compound  symmetry  case  method  remark  result
bixbyite In2O3  Ia-3  C on O's site next to N on O's site  DFT-r2SCAN  C_O–N_O(+5) may not be converged  (5+/3+) thermodynamic transition level above the valence band edge 0.59 eV
Li3AlF6  Pna21  F vacancy, site 4a at 0.03 0.1 0.64  DD-RSH-CAM  -  (+/0) thermodynamic transition level above the valence band edge 11.16 eV; (+/0) thermodynamic transition level below the conduction band edge 4.40 eV; (0/−) thermodynamic transition level above the valence band edge 11.84 eV; (0/−) thermodynamic transition level below the conduction band edge 3.72 eV
AgInS2  Pna21  In-on-S antisite, Wyck. 4a, frac. coords. 0.09 0.13 0.38, most defect-favoring growth limit  r2SCAN with HSE06 band edges  further charges may be stable  formation energy E_f of the defect with charge +3 for a Fermi level at the top of the valence band 0.65 eV; formation energy E_f of the defect with charge +2 for a Fermi level at the top of the valence band 1.52 eV; formation energy E_f of the defect with charge +1 for a Fermi level at the top of the valence band 1.65 eV; formation energy E_f of the defect with charge 0 for a Fermi level at the top of the valence band 3.08 eV; formation energy E_f of the defect with charge -1 for a Fermi level at the top of the valence band 4.77 eV
Cu2MgSiTe4  I-42m  substitutional Fe on the Mg site  DFT-HSE06  -  (0/−) thermodynamic transition level above the valence band edge 1.49 eV; (0/−) thermodynamic transition level below the conduction band edge 0.07 eV
AgTe2Y  P-421m  interstitial H  DFT-HSE06  -  (+/−) thermodynamic transition level above the valence band edge 0.71 eV; (+/−) thermodynamic transition level below the conduction band edge 0.74 eV
Cu9Ga4  P-43m  single magnesium impurity atom  DFT-r2SCAN  it replaces Ga; with a chemical potential of -0.27 eV for the replaced atom  solution enthalpy referenced to the pure solute element -0.20 eV
MgNiO3  Pnma  (010) surface, ending in O over Ni, from the bulk band edges  r2SCAN+U  -  electron affinity (EA) 7.15 eV
S2Ta  P63/mmc  layer: kind 2 of 2  DFT-HSE06  -  theoretical bandgap in the monolayer limit 0.58 eV